P(Mo) in molybdenum trioxide-II in #11 (site fraction 1/8) was studied in HSE06 (remark: doubtful: it includes the strain energy of another functional's geometry), where its substitution energy E_sub equals 2.42 eV.

Within HSE06, Ca(Zn) in monoclinic zinc tungstate (site fraction 1/4) is found to have a substitution energy E_sub of -3.69 eV.

V(S)⁰ (next to 2 Ta and 1 Zr) in a sheet of TaZr₂S₆ (vs. pure elements, 27 atoms/cell) was studied in PBEsol, where its energy of formation equals 2.45 eV.

Within r2SCAN, a (110)-oriented Ag₄LaMg₅ surface in #123 (film thickness 9.3 Å) is found to have a calculated E_g of 0.00 eV.

Within HSE06, a neutral Zn-on-Se antisite (site 2 of 3) in Zn2SSe in P1 (36-atom cell) (remark: doubtful) is found to have a total spin moment m_s of the cell of 2 μ_B.

Within HSE06, V(I)⁰ (site 2 of 4) in a sheet of TiZrI₄ (36-atom host supercell) is found to have an EA of 3.49 eV.

Within HSE06, the (100) surface of La2PdZn in P21/m (11.1 Å film) is found to have a calculated E_g of 0.00 eV.

a (110)-oriented AlCo₂Si surface in #225 (film thickness 7.9 Å) was studied in BEEF-vdW (remark: doubtful: it includes the strain energy of another functional's geometry), where its surface energy per unit area equals 1.68 J/m².

SnPd₅ in #67 was studied in PET-OMat-S (machine-learned potential), where its formation energy from the elements equals -0.36 eV atom⁻¹.

V(Se)⁰ (site 5 of 9) in Hf₅SSe₉ in #156 (vs. pure elements, 45 atoms/cell) was studied in r²SCAN+D3(BJ)-ATM, where its energy of formation equals 4.11 eV.

Within HSE06, a (110)-oriented AgPdYMg surface in #216 (film thickness 16.8 Å) is found to have a calculated E_g of 0.00 eV.

Within LDA, Sn₄AgAu₂ in #166 is found to have an average DOS within approximately ±0.4 eV of the Fermi level of 0.411 states/eV per atom.

a (10-10)-oriented Ti₃Zr₃SiAs₂ surface in #189 (film thickness 17.9 Å) was studied in HSE06 (remark: doubtful: it includes the strain energy of another functional's geometry), where its surface energy per unit area equals 2.03 J/m².

Within r²SCAN+rVV10, V(Al)⁰ (site 1 of 5) in Al₇InN₈ in #8 (vs. pure elements, 32 atoms/cell) (remark: doubtful: it includes the strain energy of another functional's geometry) is found to have an energy of formation of 9.07 eV.

Within r2SCAN, a (110)-oriented Heusler InPd₂Sc surface (film thickness 6.9 Å) is found to have a calculated E_g of 0.00 eV.

a (100)-oriented MoTa surface in #12 (film thickness 7.9 Å) was studied in r²SCAN+SOC, where its E_vac − E_F equals 3.92 eV.